Relaxed structures from a DFT study of an In vacancy near the interface of Al2O3 on In-terminated InP(001)

They can include metastable forms and reference structures, such as a clean host or a free molecule. Learned potentials proposed many of the starting structures, and made any amorphous part.

A periodic cell (Al58H2In55O98P48, charge +1), relaxed in r2SCAN:
261
Lattice="11.8136 0 0 0 11.8136 0 0.3338 0.4991 31.6408" pbc="T T T"
In 0.526 0.141 0.059
In 8.964 3.084 0.126
O 7.919 10.868 0.123
In 2.761 3.338 0.234
In 11.511 6.304 0.155
In 6.084 0.034 0.47
In 8.938 9.235 0.924
In 2.933 9.073 0.95
P 4.544 4.747 1.565
P 7.445 1.778 1.715
P 10.304 4.637 1.689
P 1.58 1.698 1.818
P 1.381 7.391 1.841
P 7.334 7.473 1.767
P 10.683 10.768 1.867
P 4.556 10.593 2.034
In 9.003 0.293 3.216
In 11.841 3.174 3.188
In 5.93 3.265 3.166
In 3.089 6.059 3.235
In 8.871 6.07 3.263
In 0.082 9.089 3.329
In 3.002 0.296 3.403
In 5.994 8.96 3.385
P 1.591 4.575 4.696
P 10.413 7.538 4.733
P 7.548 10.531 4.692
P 4.591 1.733 4.759
P 10.417 1.736 4.777
P 7.432 4.603 4.775
P 4.468 7.535 4.82
P 1.6 10.509 4.831
In 0.075 0.201 6.233
In 6.056 0.176 6.2
In 3.054 3.138 6.237
In 0.135 6.074 6.19
In 8.975 9.043 6.219
In 8.933 3.154 6.274
In 5.993 6.076 6.277
In 3.053 9.036 6.326
P 1.596 1.642 7.718
P 10.482 4.609 7.712
P 7.505 7.567 7.717
P 4.591 10.518 7.729
P 10.446 10.499 7.726
P 7.504 1.621 7.757
P 4.533 4.576 7.752
P 1.593 7.499 7.764
In 3.081 0.161 9.192
In 0.131 3.118 9.206
In 6.011 3.095 9.226
In 9.016 6.096 9.175
In 0.102 9.001 9.196
In 6.043 9.024 9.224
In 8.983 11.95 9.242
In 3.081 6.018 9.265
P 7.561 4.584 10.638
P 4.541 1.612 10.721
P 10.51 1.605 10.703
P 4.615 7.487 10.707
P 10.476 7.524 10.726
P 1.606 10.467 10.653
P 1.606 4.53 10.77
P 7.517 10.467 10.752
In 9.019 3.113 12.118
In 3.066 8.956 12.097
In 6.163 6.04 12.188
In 0.155 6.059 12.217
In 8.996 8.972 12.225
In 0.166 11.92 12.183
In 6.021 11.962 12.206
In 3.052 3.006 12.267
P 7.551 1.671 13.609
P 4.63 4.548 13.591
P 4.55 10.37 13.583
P 10.504 4.524 13.683
P 1.637 7.544 13.691
P 10.464 10.484 13.69
P 1.655 1.414 13.818
P 7.641 7.46 13.803
In 11.861 2.929 15.125
In 6.065 3.103 15.11
In 3.359 6.186 15.053
In 5.984 8.939 15.124
In 8.955 11.993 15.115
In 11.97 9.048 15.15
In 9.098 5.886 15.31
In 3.097 11.547 15.31
P 1.934 4.325 16.222
P 4.848 1.231 16.441
P 7.384 10.595 16.509
P 10.338 1.635 16.734
P 7.422 4.576 16.747
P 4.363 7.78 16.721
P 10.739 7.527 16.85
P 1.334 10.366 17.05
In 3.125 2.522 17.584
In 6.269 6.616 17.827
In 8.97 9.113 17.778
O 11.872 7.146 18.033
O 1.612 9.349 18.244
In 11.967 0.442 18.304
In 8.796 3.02 18.254
In 1.415 5.461 18.269
In 6.134 12.021 18.455
O 7.336 8.154 18.721
O 1.483 1.993 18.818
O 4.375 3.408 19.016
O 7.676 1.465 19.225
H 9.634 4.001 19.404
Al 0.594 8.373 19.419
O 8.427 10.415 19.444
O 3.146 5.956 19.493
O 4.219 0.792 19.745
Al 4.539 4.918 19.836
O 10.896 9.225 19.784
O 0.684 4.521 19.948
O 5.922 5.979 19.859
Al 7.06 9.36 20.005
O 5.621 10.416 20.03
Al 1.105 2.825 20.311
O 11.481 11.668 20.253
Al 9.909 10.753 20.383
Al 4.354 2.396 20.546
O 2.037 8.285 20.648
O 11.674 7.086 20.69
Al 4.26 11.253 20.874
Al 7.842 1.439 21.014
O 11.341 2.45 20.987
Al 2.935 6.843 20.998
O 6.051 2.151 21.224
O 2.63 2.841 21.256
Al 0.302 5.546 21.326
O 9.434 0.542 21.372
O 4.67 4.126 21.434
Al 6.083 6.756 21.473
O 7.022 8.29 21.454
Al 10.713 8.401 21.499
O 8.376 3.094 21.718
O 9.401 9.676 21.706
O 2.836 10.563 21.729
Al 11.279 0.818 21.864
O 2.011 5.665 22.005
O 4.383 6.945 21.972
Al 10.145 3.266 22.091
Al 6.561 3.702 22.155
Al 1.935 9.149 22.233
O 7.228 11.969 22.186
O 10.774 4.929 22.304
O 4.314 0.439 22.422
Al 2.974 4.124 22.527
O 6.776 5.487 22.519
O 1.163 0.905 22.561
O 9.679 7.426 22.601
O 11.995 9.153 22.553
Al 8.306 8.646 22.751
Al 5.872 1.01 22.92
Al 8.852 11.561 23.067
Al 2.632 11.858 23.126
O 10.73 11.532 23.275
O 10.897 2.34 23.408
O 2.678 8.114 23.527
O 6.302 2.692 23.606
Al 10.108 6.048 23.594
O 1.523 3.774 23.683
O 4.077 4.763 23.781
Al 1.01 2.073 23.936
Al 3.691 6.595 23.879
O 8.423 10.045 23.937
Al 11.694 10.275 23.941
O 8.713 1.224 24.146
O 7.511 7.753 24.079
O 1.731 10.448 24.141
Al 7.075 6.073 24.229
O 8.802 5.233 24.404
O 2.753 1.254 24.492
O 11.598 6.386 24.514
O 6.113 0.464 24.662
O 5.204 6.916 24.726
Al 7.22 1.817 24.846
Al 1.074 5.147 24.808
Al 10.211 1.7 25.075
Al 2.312 8.981 25.05
Al 4.935 4.515 25.316
O 2.517 6.019 25.256
Al 8.085 8.99 25.346
O 12.01 1.497 25.388
O 6.661 4.794 25.378
O 10.929 9.603 25.363
O 6.294 9.607 25.607
O 9.381 7.639 25.756
Al 11.279 7.802 25.827
O 10.134 3.387 25.945
Al 8.426 4.194 25.884
Al 3.631 1.38 26.048
Al 5.34 8.186 25.987
O 4.538 2.951 26.087
Al 6.04 11.266 26.118
O 1.18 8.354 26.231
O 3.644 8.78 26.162
O 7.733 2.579 26.28
O 0.987 4.323 26.387
O 9.661 0.524 26.46
O 4.51 11.823 26.764
O 4.418 5.337 26.909
O 8.544 9.784 26.913
Al 10.216 10.574 26.859
Al 0.691 1.021 26.975
Al 2.558 5.116 27.094
O 6.537 7.454 27.144
Al 11.359 3.643 27.213
O 11.053 6.57 27.161
Al 9.283 6.689 27.235
O 11.998 11.216 27.19
O 2.337 1.453 27.291
O 8.588 5.1 27.422
O 6.889 12.139 27.444
Al 8.38 1.34 27.605
Al 2.55 8.153 27.601
Al 4.754 3.666 27.844
O 11.484 2.044 28.013
O 1.888 6.493 28.01
Al 5.52 6.349 28.167
O 3.015 3.829 28.316
Al 7.655 8.917 28.273
O 4.141 7.62 28.354
O 10.789 9.453 28.388
Al 12.065 6.188 28.523
O 4.839 2.112 28.607
O 6.106 4.653 28.557
O 6.078 9.701 28.604
Al 5.355 12.214 28.571
O 8.812 7.518 28.662
O 1.982 9.573 28.743
Al 0.383 10.407 28.725
O 8.535 2.727 28.765
O 11.675 4.479 28.786
Al 3.023 1.95 28.927
Al 7.83 4.294 28.889
O 9.201 12.173 29.03
Al 10.653 1.27 29.41
O 3.659 11.981 29.35
Al 5.123 8.562 29.492
Al 10.009 8.438 29.674
O 11.471 7.153 29.787
O 8.477 9.593 29.766
O 6.029 7.081 29.865
Al 2.987 10.512 29.921
O 11.795 11.752 29.857
Al 8.047 11.259 30.012
O 6.432 12.054 30.044
O 1.707 2.19 30.125
Al 0.553 3.543 30.163
O 8.071 4.868 30.593
O 4.114 9.351 30.643
O 10.895 2.536 30.703
H 4.248 3.087 30.802
O 1.278 4.782 31.185
O 10.372 8.458 31.425
O 2.074 10.807 31.386
In 6.749 6.249 31.614

A periodic cell (Al58H2In55O98P48, charge +3), relaxed in r2SCAN:
261
Lattice="11.8136 0 0 0 11.8136 0 0.3338 0.4991 31.6408" pbc="T T T"
In 0.505 0.136 0.057
In 8.976 3.062 0.146
O 7.907 10.87 0.113
In 2.751 3.316 0.212
In 11.505 6.298 0.159
In 6.066 0.039 0.431
In 8.926 9.236 0.906
In 2.927 9.075 0.979
P 4.522 4.75 1.539
P 7.414 1.778 1.7
P 10.291 4.644 1.69
P 1.552 1.708 1.811
P 1.358 7.397 1.84
P 7.317 7.484 1.754
P 10.657 10.78 1.855
P 4.548 10.621 2.024
In 5.901 3.275 3.127
In 8.973 0.305 3.181
In 11.826 3.189 3.164
In 3.072 6.063 3.199
In 8.85 6.087 3.233
In 5.977 8.978 3.349
In 0.055 9.102 3.296
In 2.981 0.317 3.368
P 4.556 1.763 4.729
P 10.381 1.761 4.741
P 1.561 4.603 4.674
P 7.395 4.627 4.735
P 10.375 7.567 4.703
P 7.516 10.557 4.667
P 4.433 7.564 4.778
P 1.565 10.541 4.79
In 6.023 0.213 6.137
In 0.092 6.107 6.129
In 11.853 0.233 6.167
In 3.019 3.165 6.185
In 8.898 3.188 6.207
In 5.959 6.111 6.206
In 8.945 9.078 6.169
In 3.019 9.074 6.253
P 1.547 1.682 7.671
P 7.464 1.668 7.698
P 4.494 4.623 7.692
P 10.432 4.649 7.661
P 1.53 7.567 7.695
P 7.459 7.608 7.664
P 10.404 10.55 7.678
P 4.543 10.565 7.668
In 3.029 0.199 9.106
In 5.985 3.157 9.131
In 11.881 3.151 9.127
In 3.012 6.079 9.13
In 8.96 6.135 9.093
In 6.004 9.087 9.129
In 11.873 9.068 9.125
In 8.945 0.2 9.158
P 4.505 1.668 10.622
P 7.509 4.639 10.592
P 4.527 7.556 10.589
P 10.411 7.586 10.647
P 1.54 10.547 10.614
P 10.443 1.664 10.656
P 1.545 4.615 10.657
P 7.472 10.532 10.671
In 6.054 6.129 12.023
In 3.013 9.011 11.974
In 6.009 0.246 12.084
In 2.994 3.082 12.074
In 8.976 3.183 12.066
In 11.871 6.092 12.09
In 8.961 9.059 12.119
In 11.901 11.991 12.132
P 4.605 4.577 13.483
P 4.446 10.491 13.472
P 7.513 1.733 13.573
P 10.446 4.612 13.639
P 1.507 7.669 13.595
P 10.421 10.515 13.648
P 1.557 1.649 13.676
P 7.505 7.515 13.654
In 2.84 5.864 14.616
In 6.268 9.394 14.747
In 3.008 11.859 15.039
In 8.975 0.264 15.057
In 5.933 3.073 15.051
In 11.805 3.069 15.141
In 9.083 6.119 15.167
In 11.745 8.967 15.198
P 4.753 1.285 16.431
P 1.846 4.449 16.426
P 7.536 4.488 16.543
P 7.377 10.729 16.519
P 1.441 10.531 16.636
P 10.439 1.585 16.717
P 10.578 7.372 16.83
In 8.933 9.09 17.582
In 3.158 2.616 17.702
P 2.776 9.165 17.837
In 8.898 2.935 18.213
In 6.963 6.161 18.221
In 0.3 0.371 18.295
In 1.511 5.837 18.406
O 1.587 8.074 18.369
In 6.092 0.319 18.503
O 7.282 8.101 18.581
O 1.468 2.033 18.796
O 2.929 10.103 19.092
O 7.778 1.402 19.174
O 4.399 3.369 19.154
H 9.462 4.139 19.318
O 8.558 10.263 19.355
O 4.261 0.733 19.716
O 3.271 6.044 19.662
O 5.673 10.33 19.827
O 0.7 4.646 19.917
Al 0.811 8.466 19.927
Al 7.118 9.308 19.924
O 11.113 9.294 19.945
Al 4.542 4.85 20.018
O 6.012 5.852 20.01
O 11.508 11.744 20.207
Al 1.074 2.924 20.266
Al 4.011 10.887 20.308
Al 9.973 10.742 20.373
Al 4.342 2.254 20.777
O 11.789 7.107 20.754
Al 7.889 1.459 20.997
O 11.329 2.517 20.965
O 2.224 8.395 21.002
O 6.192 2.235 21.112
O 2.55 2.948 21.232
Al 3.03 6.875 21.22
O 9.454 0.513 21.344
Al 0.373 5.546 21.409
O 7.098 8.253 21.38
O 4.666 4.06 21.595
Al 6.154 6.744 21.604
Al 10.756 8.442 21.614
O 8.459 3.107 21.711
O 9.411 9.677 21.697
Al 11.289 0.867 21.875
O 3.115 10.676 21.893
Al 10.186 3.306 22.129
O 2.05 5.673 22.107
O 4.494 6.938 22.117
O 7.219 11.972 22.135
Al 6.646 3.692 22.166
O 4.221 1.154 22.325
O 10.814 4.961 22.352
O 1.183 0.94 22.544
Al 2.99 4.096 22.614
O 6.845 5.455 22.586
O 9.718 7.433 22.638
O 0.255 9.162 22.613
Al 2.084 9.312 22.564
Al 8.321 8.638 22.747
Al 5.876 1.054 22.865
Al 8.862 11.531 23.041
Al 2.782 12.132 22.992
O 10.754 11.509 23.246
O 10.912 2.301 23.396
O 6.395 2.676 23.59
O 1.519 3.761 23.747
Al 10.128 6.066 23.67
O 2.783 8.109 23.711
O 4.068 4.76 23.894
O 8.423 10.025 23.926
Al 0.997 2.057 23.976
O 7.504 7.73 24.042
Al 11.717 10.287 23.993
O 8.723 1.164 24.139
Al 3.717 6.571 24.07
O 1.754 10.377 24.167
Al 7.099 6.049 24.304
O 8.828 5.214 24.447
O 2.728 1.251 24.529
O 6.067 0.429 24.597
O 11.633 6.389 24.559
Al 7.226 1.752 24.839
Al 1.081 5.128 24.888
O 5.249 6.885 24.859
Al 10.202 1.646 25.095
Al 2.336 8.994 25.205
Al 8.085 8.97 25.346
O 11.993 1.426 25.396
Al 4.968 4.472 25.391
O 6.691 4.75 25.426
O 2.513 5.996 25.383
O 10.931 9.583 25.389
O 6.295 9.574 25.608
O 9.379 7.599 25.743
O 10.144 3.337 25.943
Al 8.441 4.14 25.904
Al 11.296 7.795 25.875
Al 3.621 1.363 26.076
O 4.562 2.907 26.129
Al 5.347 8.181 26.095
Al 6.012 11.24 26.079
O 7.748 2.517 26.27
O 1.181 8.34 26.335
O 3.66 8.769 26.308
O 0.979 4.281 26.447
O 9.655 0.475 26.464
O 4.49 11.783 26.746
O 8.538 9.733 26.924
Al 10.205 10.539 26.898
Al 0.681 0.983 26.997
O 4.438 5.288 26.976
Al 11.338 3.603 27.243
Al 2.565 5.078 27.163
O 11.05 6.544 27.179
Al 9.28 6.653 27.241
O 6.555 7.432 27.215
O 12.002 11.176 27.219
O 2.325 1.432 27.309
O 8.612 5.05 27.439
O 6.871 12.102 27.402
Al 8.369 1.288 27.601
Al 2.545 8.098 27.712
Al 4.767 3.621 27.9
O 11.468 2.003 28.029
O 1.88 6.439 28.09
Al 5.535 6.306 28.233
Al 7.633 8.859 28.283
O 3.025 3.783 28.369
O 4.14 7.548 28.444
O 10.771 9.426 28.408
O 4.838 2.054 28.628
O 6.128 4.607 28.61
Al 12.041 6.144 28.552
O 6.05 9.669 28.602
Al 5.34 12.149 28.553
O 8.814 7.477 28.67
O 8.559 2.675 28.765
O 11.633 4.44 28.816
O 1.96 9.523 28.817
Al 0.368 10.372 28.761
Al 3.019 1.904 28.948
Al 7.857 4.249 28.91
O 9.184 12.11 29.012
O 3.643 11.934 29.342
Al 10.614 1.238 29.42
Al 5.127 8.536 29.539
Al 9.993 8.402 29.687
O 11.444 7.122 29.802
O 8.445 9.541 29.787
O 6.068 7.07 29.899
O 11.763 11.724 29.879
Al 2.978 10.484 29.957
Al 8.031 11.213 30.006
O 6.422 12.01 30.02
O 1.699 2.156 30.144
Al 0.536 3.506 30.178
O 8.096 4.838 30.607
O 10.883 2.494 30.725
O 4.118 9.336 30.683
H 4.265 3.017 30.843
O 1.263 4.753 31.189
O 10.373 8.451 31.436
O 2.073 10.811 31.419
In 6.775 6.22 31.628

A periodic cell (Al58H2In55O98P48, charge +1), relaxed in r2SCAN:
261
Lattice="11.8136 0 0 0 11.8136 0 0.3338 0.4991 31.6408" pbc="T T T"
In 6.442 5.723 -0.002
In 0.502 0.138 0.069
O 7.91 10.867 0.107
In 8.979 3.068 0.154
In 2.754 3.327 0.228
In 11.502 6.306 0.164
In 6.074 0.038 0.437
In 8.93 9.239 0.919
In 2.929 9.085 0.992
P 4.527 4.753 1.553
P 7.42 1.779 1.708
P 10.296 4.648 1.697
P 1.554 1.712 1.817
P 1.363 7.402 1.846
P 7.322 7.485 1.763
P 10.659 10.781 1.868
P 4.555 10.625 2.034
In 8.978 0.308 3.211
In 11.832 3.192 3.19
In 5.907 3.275 3.152
In 3.078 6.072 3.225
In 8.856 6.09 3.257
In 0.059 9.105 3.321
In 2.985 0.323 3.388
In 5.981 8.978 3.373
P 4.561 1.764 4.747
P 1.57 4.608 4.688
P 7.402 4.629 4.75
P 10.381 7.569 4.721
P 7.52 10.555 4.683
P 10.389 1.764 4.761
P 4.442 7.566 4.804
P 1.573 10.544 4.803
In 6.022 0.206 6.175
In 11.863 0.233 6.206
In 3.029 3.174 6.222
In 8.903 3.191 6.244
In 0.105 6.112 6.167
In 8.944 9.074 6.206
In 5.972 6.106 6.253
In 3.023 9.082 6.294
P 1.559 1.686 7.69
P 7.467 1.663 7.712
P 4.505 4.621 7.726
P 10.442 4.653 7.678
P 1.54 7.57 7.722
P 7.469 7.603 7.699
P 10.409 10.545 7.694
P 4.544 10.568 7.704
In 3.041 0.22 9.168
In 8.946 0.193 9.191
In 5.983 3.129 9.186
In 11.897 3.16 9.165
In 3.04 6.099 9.19
In 8.992 6.142 9.152
In 5.99 9.066 9.186
In 11.865 9.059 9.174
P 7.533 4.616 10.591
P 1.524 10.564 10.623
P 4.51 1.667 10.693
P 10.451 1.663 10.663
P 1.557 4.621 10.669
P 4.529 7.562 10.66
P 10.442 7.576 10.708
P 7.479 10.522 10.679
In 2.961 9.04 12.044
In 8.993 3.173 12.103
In 6.086 6.071 12.074
In 3.018 3.151 12.152
In 0.15 6.111 12.186
In 8.936 9.044 12.169
In 6.002 11.991 12.153
In 11.891 11.999 12.178
P 4.548 4.659 13.541
P 4.484 10.426 13.517
P 7.509 1.713 13.573
P 10.474 4.61 13.647
P 1.576 1.654 13.683
P 7.5 7.523 13.652
P 1.603 7.61 13.675
P 10.405 10.51 13.667
In 5.91 3.104 14.983
In 3.588 6.559 15.013
In 3.048 11.849 15.015
In 9.073 6.132 15.129
In 5.697 8.755 15.05
In 8.85 11.975 15.082
In 11.908 3.151 15.165
In 11.793 8.944 15.153
P 2.033 4.679 16.262
P 4.724 1.35 16.418
P 7.133 10.567 16.405
P 7.534 4.472 16.512
P 10.424 1.579 16.65
P 1.449 10.542 16.613
P 10.546 7.413 16.808
In 8.83 9.101 17.483
In 3.123 2.774 17.59
P 2.769 9.227 17.878
In 6.853 6.173 18.115
In 0.302 0.407 18.229
In 8.885 2.908 18.159
In 1.513 5.832 18.339
O 1.596 8.093 18.371
In 6.092 12.064 18.407
O 7.258 8.068 18.579
O 1.472 2.076 18.736
O 7.755 1.374 19.141
O 4.38 3.361 19.137
O 2.816 10.166 19.155
H 9.464 4.057 19.315
O 8.548 10.232 19.331
O 4.311 0.705 19.723
O 3.268 6.041 19.656
O 5.635 10.257 19.834
O 0.706 4.661 19.894
Al 0.829 8.475 19.922
Al 7.104 9.28 19.897
Al 4.535 4.843 19.991
O 6.004 5.843 19.979
O 11.13 9.299 19.97
Al 1.084 2.939 20.218
O 11.499 11.753 20.153
Al 9.97 10.726 20.326
Al 4.011 10.877 20.308
Al 4.347 2.246 20.721
O 11.802 7.121 20.77
Al 7.888 1.45 20.951
O 11.356 2.512 20.961
O 2.234 8.394 21.02
O 6.198 2.238 21.106
O 2.546 2.945 21.21
Al 3.036 6.87 21.203
O 9.46 0.512 21.317
Al 0.386 5.55 21.384
O 7.106 8.239 21.376
O 4.668 4.065 21.575
Al 6.153 6.732 21.562
Al 10.767 8.456 21.611
O 8.467 3.1 21.695
O 9.412 9.696 21.698
Al 11.305 0.841 21.808
O 3.13 10.683 21.921
Al 10.197 3.297 22.103
Al 6.659 3.695 22.137
O 2.059 5.672 22.108
O 4.498 6.933 22.118
O 7.226 11.978 22.119
O 4.222 1.19 22.316
O 10.824 4.959 22.331
O 1.181 0.931 22.531
Al 3.003 4.085 22.586
O 6.855 5.459 22.566
O 9.725 7.444 22.637
O 0.262 9.163 22.628
Al 2.092 9.316 22.573
Al 8.32 8.641 22.732
Al 5.885 1.08 22.824
Al 8.875 11.523 23.001
Al 2.796 12.16 22.969
O 10.767 11.519 23.227
O 10.914 2.33 23.406
O 6.411 2.692 23.575
Al 10.14 6.058 23.64
O 1.529 3.756 23.737
O 2.793 8.112 23.72
Al 0.974 2.061 23.947
O 4.073 4.755 23.88
O 8.424 10.031 23.918
Al 3.726 6.568 24.032
O 7.51 7.736 24.045
Al 11.721 10.296 23.991
O 8.734 1.151 24.123
O 1.747 10.366 24.194
Al 7.112 6.05 24.279
O 8.839 5.222 24.439
O 2.727 1.252 24.519
O 6.066 0.443 24.576
O 11.632 6.385 24.555
Al 7.24 1.753 24.806
O 5.247 6.879 24.849
Al 1.089 5.124 24.866
Al 10.205 1.65 25.075
Al 2.335 8.985 25.211
Al 8.091 8.979 25.334
O 11.995 1.425 25.386
Al 4.971 4.491 25.379
O 6.697 4.763 25.418
O 2.52 5.99 25.37
O 10.93 9.59 25.389
O 6.292 9.583 25.603
O 9.379 7.611 25.752
O 10.142 3.338 25.947
Al 8.442 4.144 25.893
Al 11.293 7.793 25.868
Al 3.622 1.374 26.057
O 4.561 2.923 26.122
Al 5.348 8.181 26.072
Al 6.013 11.257 26.055
O 7.75 2.516 26.245
O 1.178 8.335 26.344
O 3.661 8.759 26.32
O 0.979 4.284 26.434
O 9.659 0.479 26.459
O 4.494 11.796 26.734
O 8.534 9.742 26.919
Al 10.206 10.542 26.888
Al 0.686 0.984 26.983
O 4.439 5.301 26.974
Al 2.563 5.083 27.143
Al 11.344 3.602 27.234
O 11.048 6.542 27.178
Al 9.28 6.656 27.238
O 6.538 7.445 27.22
O 12.004 11.18 27.222
O 2.328 1.435 27.298
O 8.604 5.056 27.433
O 6.873 12.103 27.395
Al 8.369 1.294 27.585
Al 2.545 8.095 27.718
Al 4.764 3.628 27.889
O 11.474 2.002 28.023
O 1.878 6.436 28.086
Al 5.524 6.315 28.237
Al 7.625 8.867 28.275
O 3.022 3.786 28.354
O 10.772 9.428 28.406
Al 12.04 6.143 28.549
O 4.127 7.546 28.475
Al 5.344 12.154 28.544
O 4.838 2.06 28.621
O 6.12 4.615 28.611
O 6.045 9.677 28.612
O 8.538 2.68 28.749
O 8.808 7.481 28.665
O 11.637 4.438 28.809
O 1.96 9.525 28.825
Al 0.369 10.374 28.76
Al 3.018 1.909 28.937
Al 7.85 4.256 28.906
O 9.187 12.122 29.01
O 3.645 11.935 29.332
Al 10.626 1.236 29.415
Al 5.127 8.54 29.549
Al 9.987 8.408 29.682
O 11.438 7.117 29.801
O 8.444 9.549 29.774
O 6.072 7.076 29.906
O 11.765 11.721 29.883
Al 2.981 10.489 29.961
Al 8.033 11.221 30.001
O 6.425 12.021 30.018
O 1.699 2.154 30.134
Al 0.542 3.506 30.174
O 8.097 4.838 30.605
O 10.883 2.498 30.716
O 4.122 9.346 30.692
H 4.253 3.041 30.831
O 1.266 4.755 31.184
O 10.372 8.463 31.429
O 2.08 10.822 31.423
